Q: What does HSE06 give for the (100) surface plane of TiGeO4 (space group #119) (3.7 Å thin film)?
A: The calculated bandgap is 5.34 eV.

Q: What does rev-vdW-DF2 give for NbPtS4 (space group P2/m)?
A: The electronic density of states near the Fermi level (within about 0.4 eV) is 0.514 states/eV per atom.

Q: What does SOGGA give for a (110) slab of Ni2W (around 11 Å thick, {111} surface in the parent cubic setting)?
A: The vacuum work function is 5.07 eV.

Q: What does PBEsol give for the (100) surface plane of Co2ZrY2 (space group #71) (5.6 Å thin film)?
A: The vacuum work function is 3.42 eV.

Task: estimate the r2SCAN+SOC result for the (100) surface plane of Ir2Ti2Ca (space group #139) (4.2 Å thin film).
Answer: vacuum work function 3.26 eV

Task: estimate the HSE06 result for the (001) surface plane of AlSc3N4 (space group #59) (12.3 Å thin film).
Answer: average nearest-neighbour interatomic distance 2.095 Å, slab thickness d between the centres of the outermost atoms 10.63 Å and shortest interatomic contact 1.963 Å

Q: What does PBEsol give for the (10-10) surface plane of CuNi3Y2 (space group #194) (4.4 Å thin film)?
A: The calculated bandgap is 0.00 eV.

Q: What does rVV10 give for Re substituting for Bi in rhombohedral Bi2Se3 (space group R-3m) (1 in 14) (remark: doubtful: the moment doesn't fit the electron count, so bands are partly filled on this k-mesh)?
A: The net spin magnetization integrated over the cell is 2.222 μ_B and the maximum site-projected spin moment is 1.447 μ_B.

Q: What does optB86b-vdW give for Sc4Co2Cu (space group R-3m)?
A: The calculated bandgap is 0.00 eV.

Q: What does PBEsol give for a neutral O-site vacancy (site 1 of 3) in WInO4F (space group #12) (42-atom simulation cell)?
A: The calculated width of the largest electronic gap close to EF is 3.019 eV and the calculated HOMO-LUMO energy gap ΔEHL is 3.019 eV.

Q: What does r2SCAN give for ScTe (space group #194)?
A: The electronic density of states near the Fermi level (within about 0.4 eV) is 0.655 states/eV per atom.

Q: What does r2SCAN give for a sheet of HfTeSe4 (space group C2/m) (3 layers)?
A: The E_vac − E_VBM is 5.60 eV.

Q: What does HSE06 give for the (100) surface of Cd5S2Se3 (space group Imm2) (4.2 Å film)?
A: The E_vac − E_VBM is 6.43 eV.

Q: What does r2SCAN+SOC give for a neutral Nb-on-Ti antisite in Nb2TiMoC4 (space group I-4m2) (32-atom cell, from the pure elements)?
A: The formation energy is 0.92 eV.

Task: estimate the r2SCAN result for the (010) surface plane of CuAgCs2O4 (space group #38) (13.0 Å thin film).
Answer: E_vac − E_VBM 3.83 eV

Task: estimate the HSE06 result for a W atom occupying a Zr lattice site in Zr3ScO (space group #166) (substituted fraction x = 1/21).
Answer: electronic density of states near the Fermi level (within about 0.4 eV) 0.733 states/eV per atom